Simulation summary

Formula; Space group; Functional; Magnetic moment [μB/atom]
Cs2Li3CrO4; Ibam; DFT (r2SCAN); 0.00
AsCoMnRh; F-43m, cubic; DFT (r2SCAN); 1.49
HfNiPZr; P21/m, monoclinic; DFT (r2SCAN); 0.00
cubic cesium perchlorate; -; DFT-PBE; 0.00
I2OSn2; Ibam, orthorhombic; r2SCAN+rVV10; 0.00
CoGeH2Y; P-6m2, hexagonal; r2SCAN+rVV10; 0.00
CuMnO2; C2/m, monoclinic; DFT-PBE; 0.00
I6Pb2Sr; P-31m, trigonal; r2SCAN+rVV10; 0.00